DFT (r2SCAN) run on HfTi5C3N3 (P4mm), neutral nitrogen vacancy (V_N) (site 2 of 3), cell size N_atoms = 48 finished: mean outward shift of the defect site's first shell of neighbours = 0.094 Å, largest shift of a host atom = 0.107 Å
HSEsol run on TiP2O6F2 (P-3), sheet, 1 layer finished: calculated smallest direct gap = 4.999 eV
MACE-MPA-0 (machine-learned potential) run on Sc2Rh4Zn2B (I4/mmm) finished: shear modulus (Hill average) = 32.60 GPa, Young's modulus (Hill average) = 91.24 GPa, elastic constant C11 = 267.9 GPa, elastic constant C12 = 70.12 GPa, elastic constant C13 = 121.0 GPa, elastic constant C33 = 199.9 GPa
hybrid DFT (HSE06) run on aluminum orthovanadate (Fd-3m) finished: energy of formation = -2.58 eV/atom
hybrid DFT (HSE06) run on L12 MnNi3 (Pm-3m), Cu substituting for Ni, 1 in 24 finished: density of states within about 0.4 eV of the Fermi level = 0.306 states/eV per atom, spin polarisation near the Fermi level = -33.66 %, net spin moment of the cell = 47.05 μB, largest spin moment on one atom = 3.967 μB
r2SCAN+rVV10 run on Sc3PdNi2 intermetallic (P4/mmm), (101) surface, 12.0 Å slab finished: surface energy = 2.07 J/m2
hybrid DFT (HSE06) run on MgGa2Te4 (magnesium gallium telluride) (I-42m), (101) surface, 5.4 Å slab finished: ionization energy = 5.99 eV
hybrid DFT (HSE06) run on NaAg2TlSe2 (P-3m1), (11-20) surface, 8.9 Å film finished: ionization energy = 4.90 eV
HSE03 run on In6GaAs7 (indium gallium arsenide) (Cm), substitutional aluminum impurity at the indium site (Al_In) (site 6 of 6), substituted fraction x = 1/18 finished: calculated widest gap near the Fermi level = 0.250 eV, calculated gap between filled and empty levels = 0.250 eV
DFT-LDA run on ScTi2Ga4 intermetallic (I4/mmm), neutral scandium antisite on the gallium site (Sc_Ga), 28-atom host supercell, chemical potentials taken from the elemental phases (remark: doubtful: it includes the strain energy of another functional's geometry) finished: defect formation energy = 1.22 eV
DFT (r2SCAN) run on In4Ga2PAs5 (P1), neutral interstitial arsenic (As_i), cell size N_atoms = 36 finished: largest shift of a host atom = 0.844 Å
PBEsol+D3(BJ)-ATM run on NpPt3 intermetallic (P63/mmc), neutral platinum vacancy (V_Pt) (site 1 of 2), 32-atom host supercell, Np-rich regime (remark: doubtful: it includes the strain energy of another functional's geometry) finished: defect formation energy = 1.23 eV